Computed values

Crystal, Space group, System, Method, Remark, Result
MgHgS2, Pmc21, -, GW (G0W0@r2SCAN), -, theoretical band gap 2.4 eV
Ag3 Cu1, "P4/mmm, no. 123", -, TPSS, -, volume 16 Å³ per atom
La3SnO, Pm-3m, -, AM05, -, density of states within about 0.2 eV of the Fermi level 0.949 states/eV per atom; shear modulus (Hill average) 39.21 GPa; Young's modulus (Hill average) 100.3 GPa; elastic constant C11 135.4 GPa; elastic constant C12 46.22 GPa; elastic constant C44 35.99 GPa
Hf1 Mo1 N3 Zr1, "P6_3mc, no. 186", -, HSE06, -, theoretical band gap 0.0 eV
LiMg2NTe, P4/mmm, -, HSE06, -, theoretical band gap 1.8 eV
Cd1 Mg2 Pd3 Zn2, "Immm, no. 71", -, PBEsol, -, volume 15 Å³ per atom
Sc3In3AlN7, R3m, -, PBEsol, -, elastic Debye temperature 657.0 K
Rh3CuAl4, P4/mmm, -, MS1, -, density of states within about 0.2 eV of the Fermi level 0.220 states/eV per atom
Al2 Cu1 Ir2 Ni1 Ti2, "P-4m2, no. 115", -, MS-PBEl, -, volume 14 Å³ per atom
Nb1 O8 W3, "R3m, no. 160", -, r2SCAN+D3(BJ), -, energy of formation -2.2 eV per atom
SrCa2As2P, Amm2, -, r2SCAN, -, density 3.561 g/cm³; mean distance to the nearest neighbour 2.722 Å; lattice constant a 5.988 Å; lattice constant b 13.68 Å; lattice constant c 7.937 Å; mean distance from Ca to its 6 nearest neighbours 3.029 Å
Ag1 Cd2 In1 S4, "I-42m, no. 121", -, PBE0, -, lowest optical phonon at the zone centre (negative if imaginary) 47.39 cm⁻¹
C1 In1 Ta2, "R3m, no. 160", -, PBEsol, -, lowest optical phonon at the zone centre (negative if imaginary) 80.67 cm⁻¹
Ag2 Cu2 Se4 Ti1, "I-42m, no. 121", -, PBEsol, without LO-TO splitting, top optical phonon 326 cm⁻¹
Cu1 Rh1 Sc1 Zr1, "F-43m, no. 216", at 6 GPa, r2SCAN, without LO-TO splitting, top optical phonon 245 cm⁻¹
Cs3RbAu2AsP, Pm, -, OFR2, -, energy of formation -0.5 eV per atom